Calculated properties

Task: estimate the PBEsol result for an indium atom occupying an aluminum lattice site in AlPtMo6 (Pm-3, No. 200) (1 of 4 replaced).
Answer: energy of substitution 1.56 eV

Task: estimate the PBE result for an indium atom occupying a tin lattice site in SnGe6C (P3m1, No. 156) (1 of 4 replaced) (remark: doubtful: it includes the strain energy of another functional's geometry).
Answer: energy of substitution -0.08 eV

Task: estimate the PET-OMat-S+D3(BJ) (machine-learned potential) result for a sulfur atom occupying a selenium lattice site in beta-InSe (1 of 16 replaced).
Answer: energy of substitution -0.20 eV

Q: What does RPBE give for a selenium atom occupying a chlorine lattice site in H6AlO4Cl (C2/c, No. 15) (1 of 4 replaced) (remark: doubtful: it includes the strain energy of another functional's geometry)?
A: The energy of substitution is 3.00 eV.

Task: estimate the PBE result for a silicon atom occupying an antimony lattice site in Al4SbP3 (P-43m, No. 215) (1 of 4 replaced) (remark: doubtful: it includes the strain energy of another functional's geometry).
Answer: energy of substitution 1.10 eV

Q: What does vdW-DF2 give for F substituting for O in ZrO2 (P42/nmc) (1 in 16) (remark: doubtful: it includes the strain energy of another functional's geometry)?
A: The energy of substitution is 1.43 eV.

Q: What does PBEsol give for a cadmium atom occupying an aluminum lattice site in AlGa2AsSb2 (P3m1, No. 156) (1 of 4 replaced)?
A: The energy of substitution is 0.80 eV.

Task: estimate the AM05 result for a cadmium atom occupying a lithium lattice site in AuLi2P (P6_3/mmc, No. 194) (1 of 16 replaced) (remark: doubtful: it includes the strain energy of another functional's geometry).
Answer: energy of substitution 2.02 eV

Task: estimate the PBEsol result for an aluminum atom occupying a silicon lattice site in PtTiSi (Pnma, No. 62) (1 of 8 replaced).
Answer: energy of substitution 0.81 eV

Task: estimate the LDA result for Bi substituting for Pb in TaPbS2 (P63/mmc) (1 in 8) (remark: doubtful).
Answer: energy of substitution 0.26 eV

Q: What does rVV10 give for an arsenic atom occupying a selenium lattice site in MoSeTe (P-6m2, No. 187) (1 of 8 replaced) (remark: doubtful: it includes the strain energy of another functional's geometry)?
A: The energy of substitution is 1.16 eV.

Q: What does PBE give for a scandium atom occupying a molybdenum lattice site in Al5CoMoTi (P4/mmm, No. 123) (1 of 4 replaced) (remark: doubtful)?
A: The energy of substitution is -0.66 eV.

Q: What does PBEsol give for a gallium atom occupying a tin lattice site in SnGe (P6_3mc, No. 186) (1 of 18 replaced)?
A: The energy of substitution is -0.05 eV.

Q: What does SevenNet-l3i5 (machine-learned potential) give for Co substituting for Si (next to 1 Si and 3 Sn) in Si3CSn2 (P3m1) (1 in 12)?
A: The energy of substitution is 0.83 eV.

Q: What does PBEsol give for a selenium atom occupying an arsenic lattice site in löllingite-type RuAs2 (1 of 16 replaced)?
A: The energy of substitution is 0.20 eV.

Task: estimate the MACE-MPA-0 (machine-learned potential) result for an iodine atom occupying a selenium lattice site (site 1 of 3) in PbPSe3 (P2_1/c, No. 14) (1 of 24 replaced).
Answer: energy of substitution -0.04 eV

Task: estimate the LDA result for a germanium atom occupying a bismuth lattice site (site 2 of 2) in Bi3Ga4Sb (I4mm, No. 107) (1 of 12 replaced) (remark: doubtful: it includes the strain energy of another functional's geometry).
Answer: energy of substitution 0.36 eV

Q: What does WC give for Cd substituting for Zn (site 1 of 2) in 4H-ZnS (P63mc) (1 in 16) (remark: doubtful: it includes the strain energy of another functional's geometry)?
A: The energy of substitution is 0.56 eV.

Task: estimate the MACE-MPA-0 (machine-learned potential) result for a zirconium atom occupying a titanium lattice site in MoTi (Pm-3m, No. 221) (1 of 16 replaced).
Answer: energy of substitution 0.46 eV

Q: What does r2SCAN+rVV10 give for a phosphorus atom occupying a sulfur lattice site (site 1 of 3) in MoTaS3Se (P3m1, No. 156) (1 of 12 replaced) (remark: doubtful: it includes the strain energy of another functional's geometry)?
A: The energy of substitution is 2.23 eV.

Q: What does LDA give for a bismuth atom occupying a germanium lattice site (site 1 of 4) in SnSi3Ge4 (P1, No. 1) (1 of 16 replaced) (remark: doubtful: it includes the strain energy of another functional's geometry)?
A: The energy of substitution is 1.29 eV.

Q: What does PBEsol give for a manganese atom occupying a cobalt lattice site in Cr2CoO4 (I4_1/amd, No. 141) (1 of 4 replaced)?
A: The energy of substitution is -1.28 eV.

Task: estimate the PBEsol result for Sb substituting for Si (site 2 of 3) in CSi7 (R3) (1 in 28).
Answer: energy of substitution 1.67 eV

Q: What does r2SCAN+rVV10 give for a niobium atom occupying a molybdenum lattice site in MoWSe4 (P-6m2, No. 187) (doped at 1 in 4, biaxially strained by -1.2% in the (0001) plane) (remark: doubtful: it includes the strain energy of another functional's geometry)?
A: The energy of substitution is -0.24 eV.

Q: What does PBE give for a bismuth atom occupying a tin lattice site in cubic SnSrO3 (1 of 8 replaced)?
A: The energy of substitution is 2.90 eV.

Task: estimate the r2SCAN result for P substituting for S (site 2 of 4) in BeZn3S4 (P3m1) (1 in 16).
Answer: energy of substitution 2.97 eV

Task: estimate the PBE result for a sodium atom occupying a lithium lattice site in α-Li2O (1 of 16 replaced).
Answer: energy of substitution 1.65 eV

Task: estimate the PBEsol result for an arsenic atom occupying a selenium lattice site (site 2 of 3) in Cd4Se3Te (Cm, No. 8) (1 of 12 replaced).
Answer: energy of substitution 1.88 eV

Task: estimate the PET-OMAD-S (machine-learned potential) result for Mg substituting for Ag in hcp Ag (P63/mmc) (1 in 36).
Answer: energy of substitution -0.66 eV

Task: estimate the WC result for a chromium atom occupying a molybdenum lattice site in MoWO6 (P4mm, No. 99) (1 of 4 replaced).
Answer: energy of substitution 2.11 eV

Q: What does PBEsol give for an oxygen atom occupying a nitrogen lattice site in Sr2NCl (R-3m, No. 166) (doped at 1 in 7, biaxially strained by +1% in the (0001) plane)?
A: The energy of substitution is -2.93 eV.

Q: What does RPBE give for Hg substituting for In (site 2 of 2) in CuIn2Al3O8 (P1) (1 in 4) (remark: doubtful: it includes the strain energy of another functional's geometry)?
A: The energy of substitution is 2.04 eV.